DFT results

| Compound | Space group | Theory | Shear modulus of elasticity [GPa] | Modulus of elasticity [GPa] | Lateral contraction ratio ν | Crystal density [g/cm^3] | B [GPa] | Universal anisotropy index A^U | measured |
|---|---|---|---|---|---|---|---|---|---|
| trigonal Cu2YGdO4 | P-3m1, No. 164 | DFT-r2SCAN | 34.1 | 93.7 | 0.38 | 5.80 | 122 | 3.7 | - |
| tetragonal TaTiSi2As2 | P4mm, No. 99 | DFT-r2SCAN | 103 | 252 | 0.22 | 7.59 | 152 | 0.25 | - |
| monoclinic As2S3O12 | P2_1/c, No. 14 | r2SCAN+rVV10 | 9.7 | 25.7 | 0.32 | 3.14 | 20.3 | 4.6 | - |
| tetragonal GaPd2LaSi | P4/nmm, No. 129 | DFT-r2SCAN | 34.8 | 95.3 | 0.37 | 7.89 | 119 | 1.3 | - |
| Ca2Ru5B4 | Fmmm | DFT-r2SCAN | 61.8 | 165 | 0.34 | 6.87 | 168 | 0.86 | - |
| LaInO3 | P63/mmc | DFT-r2SCAN | 54.8 | 145 | 0.33 | 6.38 | 141 | 0.11 | - |
| Sr2Rh4GaAs3 | P-4m2 | DFT-r2SCAN | 44.6 | 119 | 0.34 | 7.89 | 120 | 0.23 | - |
| orthorhombic La4SbTe3 | Cmmm, No. 65 | r2SCAN+rVV10 | 29.1 | 75.1 | 0.29 | 6.47 | 59.6 | 3.4 | - |
| orthorhombic InAgCa4N2 | Amm2, No. 38 | DFT-r2SCAN | 25.4 | 65.0 | 0.28 | 4.00 | 48.0 | 0.79 | - |
| tetragonal AgLa2 | P4/mmm, No. 123 | DFT-r2SCAN | 16.9 | 43.7 | 0.29 | 6.91 | 35.1 | 0.52 | - |
| tetragonal AlZn2 | I4/mmm, No. 139 | DFT-r2SCAN | 22.9 | 63.3 | 0.38 | 5.81 | 88.6 | 4.4 | - |
| trigonal Ga3AuSc2 | P3m1, No. 156 | DFT-r2SCAN | 58.1 | 145 | 0.25 | 7.51 | 94.1 | 0.25 | - |
| orthorhombic HgRb2Se2 | Ibam, No. 72 | r2SCAN+rVV10 | 7.0 | 19.1 | 0.36 | 5.05 | 22.0 | 1.2 | - |
| orthorhombic NiCoB | Fmmm, No. 69 | DFT-r2SCAN | 124 | 323 | 0.30 | 8.28 | 263 | 0.07 | - |
| rhombohedral Mo9K2S11 | R-3c, No. 167 | DFT-r2SCAN | 15.2 | 41.5 | 0.37 | 4.74 | 49.8 | 7.7 | - |
| monoclinic AgYCa2Se4 | P2/m, No. 10 | r2SCAN+rVV10 | 31.0 | 79.5 | 0.28 | 4.97 | 60.8 | 0.34 | - |
| cubic CmIr2 | Fd-3m, No. 227 | DFT-r2SCAN | 85.0 | 224 | 0.32 | 19.2 | 208 | 0.21 | - |
| orthorhombic Ni2LaSbN | Cmcm, No. 63 | DFT-r2SCAN | 54.3 | 143 | 0.31 | 7.99 | 126 | 0.26 | - |
| orthorhombic Al3Au2NiZrSc2 | Amm2, No. 38 | DFT-r2SCAN | 49.1 | 130 | 0.33 | 7.50 | 125 | 2.2 | - |
| SrMgAg2Ge | Imm2 | DFT-r2SCAN | 18.7 | 50.4 | 0.35 | 5.75 | 53.5 | 0.94 | - |
| monoclinic ScMnO3 | P2_1/c, No. 14 | r2SCAN+U | 71.3 | 182 | 0.28 | 4.66 | 120 | 1.0 | ScMnO3 (hexagonal, LuMnO3 type, P63cm): density = 4.48 g/cm³ (X-ray) |
| Zn3BeTe4 | P-43m | r2SCAN+rVV10 | 28.4 | 72.6 | 0.28 | 5.58 | 54.1 | 0.59 | - |
| orthorhombic Cs2Se5 | P2_12_12_1, No. 19 | r2SCAN+rVV10 | 6.5 | 16.9 | 0.30 | 4.52 | 14.0 | 0.60 | - |
| Sr2CaLaS4 | P2/m | r2SCAN+rVV10 | 40.2 | 99.7 | 0.24 | 3.93 | 64.1 | 0.89 | - |